Computed values

ZnSiO3 [Pnc2], (010) surface, 10.8 Å film
functional: GW (G0W0 from PBEsol)
theoretical E$_g$ (direct): 5.346 eV